Simulation summary

With WC, we obtain for a (001)-oriented Sn2Ti2Sc2N surface in I4/mmm, tetragonal (7.4 Å thick) a work function of 3.41 eV.
With PBEsol+DMFT, we obtain for Ti2NbTe6 in C2/m, monoclinic a largest lasting moment of a d shell in the paramagnet of 0.258 μB, a largest instantaneous moment of a d shell of 1.770 μB and a mass enhancement of the quasiparticles of 1.169.
Calculations on Al3Rh7 in C2/m, monoclinic with DFT-r2SCAN yield a theoretical band gap of 0.00 eV.
With DFT-HSE06, we obtain for the (100) surface of Zr2Co2Sn in Cmmm (3.9 Å film) a theoretical band gap of 0.00 eV.
Calculations on Y substituting for Mo (site 2 of 2) in β′-MoO3 in P21/c (1 in 8) with DFT-r2SCAN (remark: doubtful) yield a net spin moment of the cell of 3 μB.
With DFT-PBEsol, we obtain for the (101) surface of Mg2Pt4Pd2B in I4/mmm (18.6 Å film) a density of states within about 0.2 eV of the Fermi level of 0.537 states/eV per atom.
Calculations on a (110)-oriented Pt3RhV2 surface in Pmm2, orthorhombic (4.4 Å thick) with HISS yield a density of states within about 0.2 eV of the Fermi level of 0.386 states/eV per atom.
With DFT-HSE06, we obtain for a (11-20)-oriented GaIrSrBa surface in R3m, rhombohedral (4.3 Å thick) (remark: doubtful) a density of states within about 0.2 eV of the Fermi level of 0.559 states/eV per atom.
With DFT-r2SCAN, we obtain for Ti2Nb5Pd in I4/mmm a lattice constant a of 6.598 Å, a lattice constant c of 6.303 Å, a density of 8.068 g/cm³, a mean distance to the nearest neighbour of 2.815 Å and a mean distance from Ti to its 8 nearest neighbours of 2.815 Å.
Calculations on Zr replacing Sn (Zr_{Sn}) in NiAs-type SnIr in P6_3/mmc, hexagonal (4.17% Zr-doped) with r²SCAN-L yield a density of states within about 0.4 eV of the Fermi level of 0.423 states/eV per atom.
Calculations on a (11-20)-oriented SrLi2Se2 surface in P-3m1, trigonal (8.6 Å thick) with DFT-HSE06 yield an electron affinity of 1.81 eV.
Calculations on a neutral Al monovacancy (V_{Al}) (next to 4 Al, 6 Cu and 2 Zr) in Al5Cu7Zr in Cm, monoclinic (26-atom host supercell, chemical potentials taken from the elemental phases) with r²SCAN+SOC (remark: doubtful: it includes the strain energy of another functional's geometry) yield a formation energy of 2.42 eV.
With DFT-r2SCAN, we obtain for a (110)-oriented ZnAu2Sc surface in Fm-3m, cubic (4.6 Å thick) a mean distance to the nearest neighbour of 2.737 Å, a distance between the film's outermost nuclei of 2.592 Å and a shortest distance between two atoms of 2.719 Å.
With DFT-PBEsol, we obtain for NbTa3Pb2Ba2O12 in I4mm, tetragonal a formation energy of -2.57 eV per atom.
Calculations on a neutral Hf monovacancy (V_{Hf}) (8-fold site) in Hf5Ge4 in P6_3/mcm, hexagonal (36-site supercell, μ_Ge at the Ge-rich limit) with N12 yield a formation energy of 1.43 eV.
Calculations on a neutral Sb-on-Ga antisite defect (Sb_{Ga}) (site 2 of 5) in Ga5InP3Sb3 in P1, triclinic (24-site supercell) with DFT-HSE06 yield a theoretical gap between filled and empty levels of 0.000 eV.